Computed values

Within DFT (r2SCAN), Co2PdPt (P2_1/m) (lattice fixed to that of Co2PdNi) is found to have a magnetic moment of 1.11 μB/atom.